| Crystal | Space group | System | Theory | Remark | Result |
|---|---|---|---|---|---|
| (101)-oriented tetragonal Ba4Bi3O10 surface | I4/mmm | - | r2SCAN meta-GGA | perhaps lowered by a distortion | specific surface energy 0.49 J/m2 |
| Ba5Ta4O15 | P-3m1 | - | HSE06 hybrid DFT | - | κph(300 K) along a from HSE06 Boltzmann transport calculations 3.01 W/(m·K); lattice thermal conductivity along the b axis at 300 K from the Boltzmann transport equation with HSE06 3.01 W/(m·K); lattice thermal cond. κ_latt ∥ c (T = 300 K, HSE06, Boltzmann eq.) 1.76 W/(m·K); Λ at κ_cum/κL = 0.5 (HSE06 phonon BTE, 300 K) 8.3 nm; average lattice thermal conductivity without isotope scattering at 300 K from the Boltzmann transport equation using HSE06 2.60 W/(m·K); four-phonon scattering rate normalized to the total rate for heat-carrying phonons at 300 K (BTE at the HSE06 level) 11.1 % |
| SrZr(BO3)2 | R-3 | - | Boltzmann equation in r2SCAN | - | fraction of the phonon thermal conductivity carried by interband tunneling at 300 K (r2SCAN BTE) 6.27 %; max-to-min anisotropy ratio of the phonon thermal conductivity at 300 K from r²SCAN BTE calculations 1.51; smallest principal value of the lattice thermal conductivity tensor at 300 K calculated with the r²SCAN functional 3.48 W/(m·K); r2SCAN Boltzmann-equation mean phonon linewidth relative to frequency at 300 K 2.26 %; r2SCAN BTE lattice thermal conductivity at 300 K, averaged over x, y and z 4.66 W/(m·K) |
| Hf2CuSi4 | Cmcm | - | r2SCAN meta-GGA | - | room-temperature resistivity 24.3 uOhm cm |
| MgSc2S4 thiospinel | - | - | r2SCAN meta-GGA | - | max. principal κL (300 K, BTE, r2SCAN) 10.37 W/(m·K); relative increase in r²SCAN κ_lat at T = 300 K on removing phonon-isotope scattering 0.61 % |
| hexagonal Zr5CuSn3 | P6_3/mcm | - | r2SCAN meta-GGA | - | ΔHf -0.59 eV atom⁻¹ |
| orthorhombic ZrGeO4 | Cmmm | - | r2SCAN meta-GGA | - | ΔHf -2.65 eV atom⁻¹ |
| inverse trirutile Cr2WO6 | P4_2/mnm | - | r2SCAN+U | without scattering by spins | r2SCAN+U phonon thermal conductivity in the a direction at 300 K from Boltzmann transport theory 25.87 W/(m·K); lattice contribution to the thermal conductivity along b at 300 K (Peierls–Boltzmann equation, r2SCAN with a Hubbard U correction) 25.87 W/(m·K); κph ∥ c (300 K, BTE, r2SCAN with Hubbard U) 28.15 W/(m·K); phonon thermal conductivity κph in the direction where it is highest, from the Boltzmann equation with r2SCAN+U at 300 K 28.15 W/(m·K); average lattice thermal conductivity of the isotopically pure crystal at 300 K (BTE, r2SCAN+U) 27.00 W/(m·K) |
| rocksaline MgMoN2 | - | - | r2SCAN+rVV10 | - | shear modulus G 206 GPa; elastic modulus (E) 493 GPa |
| La2ZrO5 | Pnma | - | HSE06 hybrid DFT | - | static dielectric constant ε0 25.3 |
| CuSiON | Cmce | (110) surface | r2SCAN meta-GGA | - | specific surface energy 1.82 J/m2 |
| orthorhombic CaTi2SnO6 | Amm2 | - | r2SCANh | without LO-TO splitting | ω_max(Γ) 854 cm^-1 |
| trigonal HgGeTeO6 | P312 | - | r2SCAN meta-GGA | - | mean atomic volume 12.4 A^3/atom |
| orthorhombic MgScO(BO3) | Pnma | - | an optimally tuned hybrid | - | calculated E_gap 7.64 eV |
| triclinic CsSnS3 | P-1 | - | BSE on r2SCAN | - | X-ray linear dichroism (XLD) at the sulfur K edge 1.12 Mb; E_CBM − E_peak for the first S K-edge XANES peak (BSE) 1.4 eV |
| orthorhombic BaCaMgP2 | Cmc2_1 | - | TASK | - | calculated E_gap 1.82 eV |
| cubic La2Y2Rh3 | I2_13 | - | r2SCAN meta-GGA | - | ΔHf -0.76 eV atom⁻¹ |
| Dy3Ni7Be2 | R-3m | - | r2SCAN meta-GGA | - | ΔHf -0.46 eV atom⁻¹ |
| Na2ZrS3 | C2/m | - | DD-r2SCANH with spin-orbit coupling | - | calculated E_gap 3.20 eV |
| orthorhombic Ba2PrAlSe5 | Cmc2_1 | carriers: both | HSE06 hybrid DFT | without spin-orbit coupling | hole Fermi surface complexity factor (HSE06) 1.7; assured HSE06 complexity factor for holes 1.7; smallest HSE06 direct gap between the top two valence bands near the band edge 0.00 eV |
| KC2O2N5 | P21/c | - | r2SCAN meta-GGA | - | high-frequency dielectric constant 2.67; lowest zone-center optical phonon frequency 32 cm^-1; frequency of the highest optical mode at the Γ point (LO–TO splitting included) 1642 cm^-1; mean polar phonon frequency 98 cm^-1 |
| ScIr3B2 | P6/mmm | - | r2SCAN meta-GGA | - | ΔHf -0.69 eV atom⁻¹ |
| CuTaO3 | C2/m | - | r2SCANh | without LO-TO splitting | ω_max(Γ) 942 cm^-1 |
| trigonal CoC6N6H3 | P-31m | - | r2SCAN-L | - | average ¹³C shielding constant σ 37.7 ppm; spread of ¹³C NMR shieldings across sites 0 ppm |